DFT results

HSE06 predicts that sulfur replacing oxygen neighboring a vacant oxygen site in alpha-quartz SiO2 (space group P3_221) (net spin moment: 1 μB for charge +1, 0 μB for charge 0, metastable defect configuration for charge 0) (remark: one charge is never the lowest (negative U); such values missed their lab check) has an emission FWHM at 0 K for electron capture in charge state +1 of 0.67 eV and an emission linewidth at 0 K for hole capture by the 0 charge state of 0.65 eV.

CCSD(T)//ωB97X-D3(BJ) gives the gas-phase dissociative electron attachment e⁻ + chd → C6H7 (SMILES [CH]1C=CC=CC1) + H⁻ (parent molecule: 1,3-cyclohexadiene) (remark: not checked against measurements) a thermodynamic threshold energy at 0 K of 2.51 eV.

transition-state theory on r2SCAN+rVV10 with PBEsol's prefactor predicts that an individual Ru adatom at the Rh(111) B-step with triangular microfacets (remark: this method missed its lab check on barriers; the adatom is metastable, as it's lower once it enters or rearranges the surface; the program warned about an electronic state; functionals disagree on its spin; the slab's magnetism may be an artefact) has a k_hop,down per path (T = 25 °C) of 17000 s⁻¹, a k_hop,down per path (T = 100 °C) of 670000 s⁻¹, a k_hop,down per path (T = 250 °C) of 4.5e+07 s⁻¹ and a k_hop,down per path (T = 400 °C) of 4.6e+08 s⁻¹.

LAK on r2SCAN geometries gives an In atom (neighbours O at 2.06, 2.10, 2.13, 2.18 and 2.29 Å; H at 2.18 Å; nearest metal Zn at 3.16 Å; 2.18 Å from the defect) at interstitial H (charge 0; as H on metal; nearest metals Zn at 1.7 Å, In at 2.2 Å, Zn at 2.5 Å, Ga at 2.8 Å and In at 3.1 Å) in a-InGaZnO4 at a low density of 5.24 g/cm³ (remark: a learned potential made the glass; the structure isn't a minimum in HSE06; this form is never the stable one in HSE06) a s-projected atomic spin population (PAW sphere) of -0.004 electrons, a p-electron spin moment of the atom within its PAW sphere of -0.002 electrons and a d-orbital spin population in the atom's PAW sphere of 0.008 electrons.

PBEsol gives gallium- and yttrium-codoped wurtzite AlN, with 8.33% and 8.33% of cation sites occupied, respectively (zero pressure, one Al40Ga4Y4N48 SQS, single-domain state) (remark: the same calculation in r2SCAN+rVV10 missed its lab check) a piezoelectric charge coefficient (d33) of 7.6 pm/V, a piezoelectric charge coefficient (d31) of -3.2 pm/V, a piezoelectric charge coefficient (d15) of -4.2 pm/V and a film piezoelectric modulus d33,f under substrate clamping, along c of 5.29 pm/V.

r²SCAN predicts that SiC (space group F-43m) (under [111] uniaxial tensile stress) (remark: on a k-mesh that may miss the band edges) has a theoretical bandgap under a tensile strain of 12.5% of 1.42 eV, a theoretical bandgap under a tensile strain of 15% of 1.51 eV and a theoretical bandgap under a tensile strain of 17.5% of 1.67 eV.

r2SCAN + transition-state theory with a kT/h prefactor gives a Ga dangling bond back-bonded to three N atoms near the interface of SiO2 on the polar faces of Al0.25Ga0.75N (0.6 Å into the Al0.25Ga0.75N from interface 1, the metal face, (0001), of Al0.25Ga0.75N against SiO2, total charge 0, reaction: among the atoms of Ga• + HF, a step that breaks O-H and forms O-H) (remark: one path at one site in one model; a more direct path may be much lower; more than one step, with one saddle converged; not checked against measurements) a log10 kr (s⁻¹, ZPE-corrected, T = 125 °C) of 8.2 and a log10 kr (s⁻¹, ZPE-corrected, T = 400 °C) of 10.4.

ωB97M-V//r2SCAN+rVV10 gives the reaction OH* + CF3COOH → O2CCF3* + H2O (surface group's replacement) on monoclinic ZrO2(-111) with a bridging hydroxyl coverage of 4.5 OH/nm² (1.33 nm² supercell) (remark: not checked against measurements; the product isn't quite the equation's) an overall reaction energy, from separated reactants to separated products of -1.01 eV, an energy of reaction from isolated reactants to adsorbed products, before any product desorbs of -2.00 eV and a desorption energy E_des (gaseous product) of 0.99 eV.

HSE06 ΔSCF on r2SCAN+rVV10 geometries gives a C atom (bonded to 3 H and C) of intact adsorbed acetic acid on pristine monoclinic HfO2(001) (adsorbate coverage of 0.95 per nm²) (remark: its lab check passed, but had no case like this; the surface is metastable, as it has a lower form; at best metastable, as a reacted form is lower; a bond of the surface opens) a C 1s BE (vs. E_vac of the adsorbate-free surface, one-point calibration to experiment) of 290.48 eV.

r2SCAN with semicore states gives an O atom (bonded to 1 In and 3 Zn at 1.95 to 2.25 Å) in amorphous In-Zn mixed oxide with a molar In-to-Zn ratio of 1:2 (melt-quench model no. 1, without defects) (remark: such values missed their lab check; a learned potential made the glass) an electric quadrupole coupling constant C_Q of the O-17 nucleus of -3.33 MHz.

r²SCAN predicts that an O atom (bonded to 2 In and 1 Ga; 2.81 Å from the defect) at an O vacancy (charge +2; the missing O was bonded to 3 In; nearest metals In at 2.6 Å, In at 2.6 Å, In at 2.7 Å, In at 3.1 Å and In at 3.5 Å) in non-crystalline In–Ga–Zn oxide with [In]:[Ga]:[Zn] = 3:1:1 (remark: not checked against measurements; a learned potential made the glass; without the cell's charged background, about 0.2 eV higher per unit of positive charge; with the core hole its sign may differ) has an initial-state O 1s core-level binding energy shift relative to the O average in the defect-free film of -0.08 eV and a ΔEB(O 1s, initial state) with respect to the same site in the defect-free cell of 0.37 eV.

rev-vdW-DF2 gives H* on EtCp-precovered Ir(111) (1.9 EtCp/nm²) (supercell area of 1.61 nm²) a closest H(ads)–Ir(surf) contact of 1.60 Å.

r2SCAN+rVV10 predicts that one Y adatom on free-standing monolayer 1H-MoS2 with three vacant S columns around one ring (activated state for permeation through the membrane) has a sheet distortion energy (E_dist) of 2.43 eV.

HSE06 + Boltzmann transport with a constant mean free path gives Re7B3 (space group P6_3mc) (r2SCAN-relaxed structure) (remark: not checked against measurements) a [ρ(B) − ρ(0)]/ρ(0) (orbital, B ⊥ J, mean of three axes, Bλ = 100 T nm) of 1.9 %, a [ρ(B) − ρ(0)]/ρ(0) (orbital, B ⊥ J, mean of three axes, Bλ = 1000 T nm) of 47 %, a longitudinal Lorentz-force magnetoresistance Δρ/ρ0 (three-axis mean, B × mean free path = 100 T nm) of 0.63 % and a longitudinal Lorentz-force magnetoresistance Δρ/ρ0 (three-axis mean, B × mean free path = 1000 T nm) of 13 %.

HISS predicts that a Si dangling bond back-bonded to three O atoms near the SiO2/Si(001) interface (3.1 Å into the amorphous SiO2 from interface 1, total charge +1, reaction: Si-H + H on an anion → bare Si + H2) (remark: one path at one site in one model; the H2 is bound to the site; the same calculation in HSE06 missed its lab check) has an initial state (IS) energy with the noninteracting neutral dangling bond, H2 gas molecule and Si valence-band-edge hole as the reference of -1.57 eV, an E(TS) w.r.t. isolated neutral DB + gas-phase H2 + hole at E_VBM(Si) of -0.32 eV and an energy of the final state with respect to the bare neutral dangling bond, a free H2 molecule and a hole at the silicon valence band maximum of -0.61 eV.

optB88-vdW//r2SCAN+rVV10 gives the reaction HfI4 → HfI3* + I* at a full inhibitor layer of butanal (bound by butanal → C4H7O* + ½ H2; 3.8 per nm²) on clean (0001) facet of Ru (surface cell area 1.57 nm²) (remark: not checked against measurements; the inhibitors move aside, over an unknown barrier; the top may be a constrained point on the way into the layer) an ETS − E(separated reactants) of -0.56 eV and an inhibitor-induced shift in transition-state energy (inhibited minus uninhibited surface, each at its best site) of 4.08 eV.

HSE06 gives Fe on Ti's site in anatase TiO2 (space group I41/amd) (charge 0, spin 2, about D2d symmetry, nucleus: Ti with 6 O at 1.89 to 2.01 Å, 3.78 Å from the atom with the most spin, mean of 4 alike) (remark: not checked against measurements; the sign means little, as η is near 1) an e²qQ/h of ⁴⁷Ti of -6.69 MHz and an asymmetry parameter η of 0.93.

r2SCAN-D4//PBE0-D3(BJ) predicts that the gas-phase reaction [Cd(NH2)2]2 → 2 Cd(NH2)2 (remark: not checked against measurements) has a ΔH_diss(298 K) of 118.3 kJ mol⁻¹.

detailed balance with unit sticking on r2SCAN+rVV10//rev-vdW-DF2 gives CH4/δ-Ni2Si(100) (Ni-terminated, axes b < a < c) (remark: the same calculation in rev-vdW-DF2 missed its lab check on binding energies) a log10 of the thermal desorption rate constant k_des in s⁻¹ at 200 °C of 10.1, a log10 of the thermal desorption rate constant k_des in s⁻¹ at 300 °C of 10.6 and a log10 of the thermal desorption rate constant k_des in s⁻¹ at 400 °C of 10.9.

scalar-relativistic ωB97M-V gives a neutral Mg atom interacting with a neutral Lu atom in vacuum (lowest electronic state obtained, classical binary collision, repulsive part of the potential only, energy in the centre-of-mass frame) (remark: not checked against measurements) a transport cross section at 100 eV of 3.85 Å², a transport cross section at 300 eV of 2.19 Å², a transport cross section at 1000 eV of 1.12 Å² and a transport cross section at 3000 eV of 0.561 Å².

r2SCAN+rVV10 gives AlN (wurtzite), Lu content 8.33% of cation sites ((0001) film, -2% epitaxial strain, one Al44Lu4N48 SQS supercell, single-domain state) (remark: not checked against measurements) an e33 of 1.28 C/m², an e31 of -0.73 C/m², an e15 of -0.46 C/m² and an e31,f piezoelectric coefficient of a substrate-clamped film of -1.14 C/m².

CCSD(T)//ωB97X-D3(BJ) predicts that the gas-phase dissociative electron attachment e⁻ + GeMe3 → GeMe2⁻ + CH3 (remark: not checked against measurements) has a thermodynamic threshold energy at 0 K of 1.52 eV.

rev-vdW-DF2//r2SCAN+rVV10 predicts that the reaction Al(py)2* + 3 F* → Al vacancy + AlF3(py)2(g) (py = pyridine) at a top Al atom (originally bonded to 2 O and 2 F) on am-Al2O3 with 7.2 F per nm² of surface (1.11 nm² supercell) (remark: not checked against measurements; a state may be metastable; crowded by its periodic images; one patch of a glass that a learned potential made; the surface is metastable, as it has a lower form) has a ΔE_des of the etch product of 2.65 eV.

r²SCAN predicts that a substitutional tungsten atom in diamond-cubic Ge (remark: the spin is unsure) has a N_unpaired (q = 0) of 2 and a local magnetic moment on the W atom in charge state 0, within its PAW sphere of 1.64 μB.

r2SCAN+rVV10 predicts that the reaction HCl(g) → Cl(surface) + 1/2 H2(g) on rearranged form of bare C54-TiSi2(001), after adsorbing 11.5 Cl per nm² (1.57 nm² supercell) (remark: not checked against measurements; a rebuilt layer, which a real surface needn't reach) has a mean differential reaction energy over the range from zero to this coverage of -1.28 eV.

r²SCAN gives the Σ5 (310)[001] symmetric tilt coincidence-site-lattice boundary in CsCl-type NiAl with P occupying the Ni site (most stable solute configuration, Γ = 1/0.78 atoms/nm²) a shortest P-Ni distance from the solute of 2.13 Å, a shortest P-Al distance from the solute of 2.33 Å and an atomic volume of the P solute (Voronoi) of 11.9 Å^3.

PBE0-D3(BJ)/SMD//B3LYP-D4 gives the reaction HF + InCl2(PH2)(H2O) → PH3 + InFCl2(H2O) in aqueous solution (undissociated solutes at 1 mol L⁻¹ in pure water, no explicit solvent molecules) (remark: checked against only a few measurements; the continuum hydrates HF too weakly) a reaction free energy at 25 °C of 8.3 kJ mol⁻¹.

harmonic transition-state theory on optB88-vdW//rev-vdW-DF2 predicts that the conversion of adsorbed CH2C(O)CHC and adsorbed oxygen into adsorbed CHC(O)CHC and adsorbed OH on Mo(110) (remark: the same calculation in rev-vdW-DF2 missed its lab check on barriers) has a base-10 logarithm of the per-site forward rate constant in s⁻¹ at 200 °C and unit coverages of -3.8, a base-10 logarithm of the per-site forward rate constant in s⁻¹ at 300 °C and unit coverages of -0.9, a base-10 logarithm of the per-site forward rate constant in s⁻¹ at 400 °C and unit coverages of 1.2 and a log10 of the reverse rate coefficient in s⁻¹ per surface site at 300 °C, for unit coverages of the reacting species of 9.1.

RPBE predicts that NiSi2 (space group Fm-3m) (remark: not checked against measurements) has a ballistic conductance per unit area across the (001) plane of 0.562 ×10¹⁵ S/m², a ballistic conductance per unit area across the (110) plane of 0.588 ×10¹⁵ S/m², a ballistic conductance per unit area across the (111) plane of 0.626 ×10¹⁵ S/m² and an orientation-averaged ballistic conductance per unit area of 0.597 ×10¹⁵ S/m².

r2SCAN ΔSCF on r2SCAN+rVV10 geometries predicts that a Ge atom (in Cl3Ge; bonded to 3 Cl, and to Si of the surface) of reacted GeCl4 (split into Cl3Ge (on Si) and Cl (on Si)) on dimerized Si(100) (2×1) with a monolayer of H, one on each dimer atom (adsorbate coverage of 0.85 per nm²) (remark: not checked against measurements; a 3p hole stands in for the 3d one; other products may be lower) has a Ge 3d5/2 BE shift from Ge with 4 bonded Cl neighbors in GeCl4 vapor of -3.42 eV, a Ge 3d5/2 initial-state shift vs. Ge bound to 4 Cl in GeCl4(g) of -1.53 eV and a Ge 3d5/2 BE shift due to final-state effects, referenced to Ge with 4 bonded Cl neighbors in GeCl4 vapor of -1.89 eV.

r2SCAN+rVV10//rev-vdW-DF2 predicts that TiBr4 adspecies on the Al termination of Al3Ti(110) (remark: the same calculation in rev-vdW-DF2 missed its lab check on binding energies; may include the slab's own magnetism; the program warned about an electronic state) has a Gibbs adsorption energy within the harmonic approximation at 200 °C and 10 Pa of -1.11 eV, a Gibbs adsorption energy within the harmonic approximation at 300 °C and 10 Pa of -0.84 eV and a Gibbs adsorption energy within the harmonic approximation at 400 °C and 10 Pa of -0.57 eV.

RPBE//rev-vdW-DF2 gives the reaction WOBr3* → WBr3* + O* on W(110) (remark: a bond is so stretched that an adsorbate may be little more than its pieces; the barrier may be far too high, as the path may not begin at the reactant's lowest pose; no saddle, as the path falls straight to the products; a reactant or product has no intact minimum; further bonds break past the saddle) a top of the proposed energy profile, referenced to the adsorbed reactant of 0.58 eV.